Calculated properties

the reaction IrCl(CO)3* + H* → Ir(CO)3* + HCl* on Al/Ir-terminated IrAl(110) precovered with 7.8 H per nm², 1.02 nm² cell
functional: rev-vdW-DF2
remark: the layer rearranges into a higher form than its reference, and a lower one may exist
Ir-Cl distance in the transition state (breaking bond): 3.26 Å
Cl-H distance in the transition state (forming bond): 1.35 Å
magnitude of the transition state's imaginary frequency (rigid slab): 43 cm-1
net Bader charge on the adsorbate in the transition state: -1.01 e
zero-point correction to the forward barrier: -0.01 eV